Calculated properties

r²SCAN with HSE06 band edges run on Hf3ZrO8 in P1, triclinic, Zr-site vacancy finished: trap level E_t − E_v (+1/0) = 1.17 eV, trap depth E_c − E_t (+1/0) = 4.61 eV, trap level E_t − E_v (0/-1) = 1.43 eV, trap depth E_c − E_t (0/-1) = 4.35 eV, trap level E_t − E_v (-1/-2) = 1.66 eV, trap depth E_c − E_t (-1/-2) = 4.12 eV
r²SCAN+rVV10 with HSE06 band edges run on bismuth telluride (Bi2Te3) in C2/m, monoclinic, Mg on the Bi site, site 4i at 0.23 0 0.69 finished: trap level E_t − E_v (+1/-1) = 0.42 eV, trap depth E_c − E_t (+1/-1) = 0.12 eV